## bare Mo(110) surface, reaction MoO2Cl2 → MoO2Cl* + Cl* at a full inhibitor layer of hexamethyldisilazane (bound by SiMe3(NHSiMe3) → SiC3H10N* + SiC3H9*; 1.3 per nm²), 1.54 nm² surface unit cell, gas-phase pressure of 10 Pa
transition-state theory on rev-vdW-DF2//r²SCAN+rVV10 results
remark: not checked against measurements; an unconfirmed saddle; the inhibitors move aside, over an unknown barrier; with estimated vibrations
log10 of the rate constant of the reverse reaction in s⁻¹ at 400 °C: 10.4
log10 of the reaction probability per surface collision at 400 °C: 0.0

## native oxide of molybdenum, modeled as amorphous MoO3 with 4.1 OH per nm², reaction Ru(dmbd)(CO)3 → Ru(dmbd)(CO)2* + CO (Ru(dmbd)(CO)3 = tricarbonyl(2,3-dimethylbutadiene)ruthenium), 1.46 nm² surface unit cell, gas-phase pressure of 10 Pa
transition-state theory on rev-vdW-DF2//r²SCAN+rVV10 results
remark: this method missed its lab check on sticking probabilities; an approximate top, which may be no true saddle; its electronic state is in doubt; one patch of a glass that a learned potential made
log10 of the rate constant of the reverse reaction in s⁻¹ at 250 °C: 9.1
log10 of the reaction probability per surface collision at 250 °C: -8.9

## m-ZrO2(-111) hydroxylated with 4.5 bridging OH nm⁻², reaction MoCl5 → MoCl4* + Cl*, 1.33 nm² surface unit cell, gas-phase pressure of 10 Pa
transition-state theory on rev-vdW-DF2//r²SCAN+rVV10 results
remark: this method missed its lab check on sticking probabilities; an unconfirmed saddle; other bonds change too; the saddle may be that of another motion; with estimated vibrations
log10 of the rate constant of the reverse reaction in s⁻¹ at 250 °C: 6.7

## amorphous Si3N4, surface groups: 4.3 NH2/nm² + 4.3 NH/nm², reaction N-H* + MoCl5 → N-MoCl4* + HCl at a full inhibitor layer of pinacolborane (bound by HBpin + H* → BC6H12O2* + H2; 1.7 per nm²), 1.16 nm² surface unit cell, gas-phase pressure of 10 Pa
transition-state theory on HSE06-D3(BJ)//r²SCAN+rVV10 results
remark: not checked against measurements; its edge-sharing tetrahedra may be unusually reactive; one patch of a glass that a learned potential made; other bonds change too; the slab has a lower form; with estimated vibrations
log10 of the rate constant of the reverse reaction in s⁻¹ at 400 °C: 3.5
E_a,des of the gaseous product at 400 °C (Arrhenius): 0.48 eV
400 °C desorption rate constant of the gaseous product, as log10(k/s⁻¹): 12.4

## bare W(110), reaction Zr(NMe2)4 → C8H23N4Zr* + H* (by C-H scission; Zr(NMe2)4 = tetrakis(dimethylamido)zirconium) at a full inhibitor layer of (dimethylamino)trimethylsilane (bound by SiMe3(NMe2) → SiC5H14N* + ½ H2; 2.0 per nm²), 1.48 nm² cell, gas at 10 Pa
transition-state theory on r²SCAN+rVV10 results
remark: not checked against measurements; a product has no bond to the surface, and might desorb; an unconfirmed saddle; the inhibitors move aside, over an unknown barrier; with estimated vibrations
log10 of the rate constant of the reverse reaction in s⁻¹ at 250 °C: 13.0

## AlN(0001) surface (3/4 ML NH2 + 1/4 ML NH3 atop Al) bearing N-MoO2Cl* formed from N-H* and MoO2Cl2 with release of HCl, reaction MoO2Cl* + H2 → MoHO2* + HCl, 1.00 nm² surface unit cell, gas-phase pressure of 10 Pa
transition-state theory on r²SCAN+rVV10 results
remark: not checked against measurements; the adsorbed by-product has given its proton to another atom; the polar slab has an unscreened field; the precursor's own reaction is doubtful; the reference surface relaxed to a lower form
log10 of the rate constant of the reverse reaction in s⁻¹ at 250 °C: 11.3
E_a,des of the gaseous product at 250 °C (Arrhenius): 0.51 eV
log10 of the prefactor of desorption of the gaseous product in s⁻¹ at 250 °C: 16.2
250 °C desorption rate constant of the gaseous product, as log10(k/s⁻¹): 11.3

## bare Cu(111), reaction MoO2Cl2 → MoO2Cl* + Cl* at a full inhibitor layer of acetylacetone (enol) (bound by Hacac → C5H7O2* + ½ H2; 2.7 per nm²), 1.48 nm² cell, gas at 10 Pa
transition-state theory on rev-vdW-DF2//r²SCAN+rVV10 results
remark: not checked against measurements; from a constrained structure, not a true saddle; the inhibitors move aside, over an unknown barrier; the top may be a constrained point on the way into the layer; with estimated vibrations
log10 of the rate constant of the reverse reaction in s⁻¹ at 400 °C: 5.2

## amorphous SiO2 with 4.1×10¹⁴ OH/cm², reaction O-H* + Hf(OiPr)4 → O-Hf(OiPr)3* + iPrOH (Hf(OiPr)4 = tetraisopropoxohafnium) at a full inhibitor layer of bis(dimethylamino)dimethylsilane (bound by SiMe2(NMe2)2 + H* → SiC4H12N* + C2H7N; 2.1 per nm²), less one molecule per cell,, 1.45 nm² surface unit cell, gas-phase pressure of 10 Pa
transition-state theory on ωB97M-V//r²SCAN+rVV10 results
remark: not checked against measurements; an unconfirmed saddle; one patch of a glass that a learned potential made; the reference layer relaxed to a lower form; the slab has a lower form; with estimated vibrations
log10 of the rate constant of the reverse reaction in s⁻¹ at 250 °C: 4.9
log10 of the reaction probability per surface collision at 250 °C: 0.0